Calculated properties

When a palladium-on-gallium substitution in CuAu-I ordered In0.5Ga0.5As (ordered alloy, lowest-energy configuration for each charge state) is calculated with hybrid DFT (HSE06) (remark: the spin is unsure; not checked against measurements), the relaxation volume (charge 0) is -3.1 Å³, the slope of the formation energy with tensile biaxial strain in the (001) plane (charge 0) is -80 meV/%, the slope of the formation energy with tensile strain under uniaxial stress along [100] of the tetragonal cell (charge 0, minimum over orientations) is -75 meV/% and the slope of the formation energy with tensile strain under uniaxial stress along [100] of the tetragonal cell (charge 0, maximum over orientations) is -4 meV/%.
We ran DFT (r2SCAN) on an interstitial cobalt atom in quartz-type GeO2 (in the lowest-energy configuration along its migration path) (remark: a rival form or path lies close; not checked against measurements) and found that its relaxation volume (charge +2, Fermi level at the valence band top) is 7.5 Å³ and its relaxation volume (charge +2, Fermi level at the conduction band bottom) is 20.9 Å³.
When Mg on Hf's site next to Y on Hf's site in monoclinic HfO2 (P21/c) (in its lowest form at each charge) is calculated with hybrid DFT (HSE06) (remark: the pair may not be bound; not checked against measurements), the relaxation volume (charge -3, Fermi level at the valence band top) is 9.6 Å³, the relaxation volume (charge -3, Fermi level at the conduction band bottom) is 9.4 Å³, the slope of the formation energy with tensile biaxial strain in the (001) plane (charge -3, Fermi level at the valence band top) is -238 meV/% and the slope of the formation energy with tensile strain under uniaxial stress along [100] (charge -3, Fermi level at the valence band top) is -172 meV/%.
When N trapped at a vacancy of V in VSi2 (P6222) (N next to 4 Si) is calculated with DFT (r2SCAN) (remark: rough, from a coarse k-mesh), the relaxation volume is 1.3 Å³.
We ran DD-r2SCAN on the complex formed by an interstitial hydrogen atom and a lanthanum-on-zirconium substitution in ordered Hf0.5Zr0.5O2 (Pc) (ordered alloy, lowest-energy configuration for each charge state) (remark: not checked against measurements) and found that its relaxation volume (charge 0) is 14.3 Å³, its slope of the formation energy with tensile biaxial strain in the (001) plane (charge 0) is -290 meV/% and its slope of the formation energy with tensile strain under uniaxial stress along [100] (charge 0) is -84 meV/%.
When an interstitial iron atom in rock-salt MgO (in the lowest-energy configuration along its migration path) is calculated with DFT (r2SCAN) (remark: a rival form or path lies close; not checked against measurements), the relaxation volume (charge 0) is 27.6 Å³.
We ran hybrid DFT (HSE06) on a molybdenum-on-tin substitution in rutile SnO2 (minimum-energy configuration at every charge state) (remark: not checked against measurements) and found that its relaxation volume (charge +2, Fermi level at the valence band top) is -4.4 Å³, its relaxation volume (charge +2, Fermi level at the conduction band bottom) is 13.3 Å³, its slope of the formation energy with tensile biaxial strain in the (001) plane (charge +2, Fermi level at the valence band top) is 57 meV/% and its slope of the formation energy with tensile strain under uniaxial stress along [100] (charge +2, Fermi level at the valence band top) is 12 meV/%.
When the complex formed by a zirconium-on-yttrium substitution and an aluminum-on-yttrium substitution in bixbyite Y2O3 (minimum-energy configuration at every charge state) is calculated with DFT (r2SCAN) (remark: not checked against measurements), the relaxation volume (charge +1, Fermi level at the valence band top) is -15.7 Å³, the relaxation volume (charge +1, Fermi level at the conduction band bottom) is -11.3 Å³, the slope of the formation energy with tensile biaxial strain in the (001) plane (charge +1, Fermi level at the valence band top, minimum over orientations) is 128 meV/%, the slope of the formation energy with tensile biaxial strain in the (001) plane (charge +1, Fermi level at the valence band top, maximum over orientations) is 162 meV/%, the slope of the formation energy with tensile strain under uniaxial stress along [110] (charge +1, Fermi level at the valence band top, minimum over orientations) is -18 meV/% and the slope of the formation energy with tensile strain under uniaxial stress along [110] (charge +1, Fermi level at the valence band top, maximum over orientations) is 121 meV/%.